Calculated properties

At the ωB97M-V//r²SCAN+rVV10 level, the reaction Hf* + F* + Si(CH3)3(OCH3)(g) → Hf(OCH3)* + SiF(CH3)3(g) at a top Hf atom (originally bonded to 6 F; already out on the surface, 6.3 Å from its lattice site) on fluorinated m-HfO2(-111), F areal density 18.3 × 10¹⁴ cm⁻² (reconstructed surface, 1.31 nm² cell) (remark: not checked against measurements; includes a rearrangement of the surface; the surface has many rebuilt forms, and lower ones may exist; the surface is metastable, as it has a lower form) shows a reaction energy of the ligand's uptake of -0.46 eV.
According to HSE06-D3(BJ)//r²SCAN+rVV10, the reaction HfI3* + F* + SiI4(g) → HfI4* + SiFI3(g) at a top Hf atom (originally bonded to 6 F) on amorphous HfOF2 (1.39 nm² cell) (remark: not checked against measurements; a state may be metastable; one site of one small amorphous model) has a reaction energy of the ligand's uptake of 0.20 eV.
At the RPBE//r²SCAN+rVV10 level, the reaction CrCl2* + F* + SiCl4(g) → CrCl3* + SiFCl3(g) at a top Cr atom (originally bonded to 5 F) on CrF3(01-12) at its fivefold site (1.27 nm² cell) (remark: not checked against measurements; a state may be metastable) shows a reaction energy of the ligand's uptake of 0.56 eV.
At the ωB97M-V//r²SCAN+rVV10 level, the reaction In* + THF(g) → In(THF)* at a top In atom (originally bonded to 6 F) on InF3(01-12) surface (surface unit cell of 1.17 nm²) (remark: not checked against measurements) shows a reaction energy of the ligand's uptake of -1.04 eV.
At the ωB97M-V//r²SCAN+rVV10 level, the reaction In* + N2H4(g) → In(N2H4)* at a top In atom (originally bonded to 3 O and 3 F) on fluorinated (111) surface of cubic bixbyite In2O3, 3.4 F atoms/nm² (surface unit cell of 1.78 nm²) (remark: not checked against measurements; a state may be metastable) shows a reaction energy of the ligand's uptake of -0.94 eV.
According to r²SCAN+rVV10, the reaction Zr(acac)3* + F* + Sn(acac)2(g) → Zr(acac)4* + SnF(acac)(g) at a top Zr atom (originally bonded to 6 F) on amorphous-phase ZrF4 (surface unit cell of 1.39 nm²) (remark: not checked against measurements; a state may be metastable; crowded by its periodic images; one site of one small amorphous model) has a reaction energy of the ligand's uptake of 0.73 eV.
According to r²SCAN+rVV10, the reaction Zn(tfac)* + F* + Htfac(g) → Zn(tfac)2* + HF(g) (tfac = trifluoroacetylacetonate) at a top Zn atom (originally bonded to 5 F) on ZnF2(110) surface (surface unit cell of 1.65 nm²) (remark: not checked against measurements; a state may be metastable) has a reaction energy of the ligand's uptake of 0.18 eV.
At the rev-vdW-DF2//r²SCAN+rVV10 level, the reaction Ga* + F* + SiI4(g) → GaI* + SiFI3(g) at a top Ga atom (originally bonded to 3 N and 3 F) on F-covered GaN(0001) having three F atoms for each four uppermost Ga (surface unit cell of 1.40 nm²) (remark: not checked against measurements; the polar slab has an unscreened field) shows a reaction energy of the ligand's uptake of -1.38 eV.
At the ωB97M-V//r²SCAN+rVV10 level, the reaction Al* + TMEDA(g) → Al(TMEDA)* (TMEDA = tetramethylethylenediamine) at a top Al atom (originally bonded to 5 F) on α-AlF3(11-20) (1.39 nm² cell) (remark: not checked against measurements) shows a reaction energy of the ligand's uptake of -3.14 eV.
According to HSE06-D3(BJ)//r²SCAN+rVV10, the reaction Co* + Cl* + Hhfac(g) → Co(hfac)* + HCl(g) at the added Co atom (originally bonded to 4 Cl) on CoCl2(10-14) with one added CoCl2 unit (1.49 nm² cell) (remark: not checked against measurements) has a reaction energy of the ligand's uptake of -0.46 eV.
According to HSE06-D3(BJ)//r²SCAN+rVV10, the reaction Cu(CNCH3)* + CNCH3(g) → Cu(CNCH3)2* at a top Cu atom (originally bonded to 4 Cl) on CuCl2(001) surface (surface unit cell of 1.67 nm²) (remark: not checked against measurements; a lower magnetic state may exist; a state may be metastable; a structure isn't fully relaxed; another spin state is close in energy; includes a change of distant moments; its electronic state is in doubt) has a reaction energy of the ligand's uptake of -1.00 eV.
At the RPBE//r²SCAN+rVV10 level, the reaction Pb* + F* + HCl(g) → PbCl* + HF(g) at a top Pb atom (originally bonded to 7 F) on β-PbF2(111) (1.35 nm² cell) (remark: not checked against measurements; may include a rearrangement of the surface) shows a reaction energy of the ligand's uptake of 0.78 eV.
At the r²SCAN+rVV10 level, the reaction YI* + F* + HI(g) → YI2* + HF(g) at a top Y atom (originally bonded to 8 F) on YF3(010) surface (surface unit cell of 1.66 nm²) (remark: not checked against measurements) shows a reaction energy of the ligand's uptake of 0.19 eV.
According to rev-vdW-DF2//r²SCAN+rVV10, the reaction Ni(C2H5)* + F* + Zn(C2H5)2(g) → Ni(C2H5)2* + ZnF(C2H5)(g) at a top Ni atom (originally bonded to 5 F) on NiF2(110) surface (surface unit cell of 1.20 nm²) (remark: not checked against measurements; electrons also move or pair; its electronic state is in doubt) has a reaction energy of the ligand's uptake of 0.39 eV.
At the ωB97M-V//r²SCAN+rVV10 level, the reaction Mn(THF)* + THF(g) → Mn(THF)2* at a top Mn atom (originally bonded to 5 Cl) on MnCl2(10-14) surface (surface unit cell of 1.58 nm²) (remark: not checked against measurements; a state may be metastable) shows a reaction energy of the ligand's uptake of -0.60 eV.
At the rev-vdW-DF2//r²SCAN+rVV10 level, the reaction Ga* + F* + C2H6(g) → Ga(C2H5)* + HF(g) at a top Ga atom (originally bonded to 5 F) on amorphous-phase GaF3 (surface unit cell of 1.39 nm²) (remark: not checked against measurements; one site of one small amorphous model) shows a reaction energy of the ligand's uptake of 0.18 eV.